DFT results

[r2SCAN meta-GGA] Hf3InMn2 in P4/mmm, No. 123: mean interband ε2 from 800 to 2500 nm = 23